## MgCaAuAg in No. 216
HISS results
remark: without LO-TO splitting
ω_max(Γ): 221 cm-1

## SiSn in Cm, at 3 GPa
PET-OMat-S (machine-learned potential) results
remark: without LO-TO splitting
ω_max(Γ): 464 cm-1

## AgCd2InS4 in I-42m, -4.5% biaxial strain in the (001) plane
r²SCAN+D3(BJ)-ATM results
remark: without LO-TO splitting
ω_max(Γ): 329 cm-1

## Ba2Au in P-3m1
DFT (r2SCAN) results
remark: without LO-TO splitting
ω_max(Γ): 85 cm-1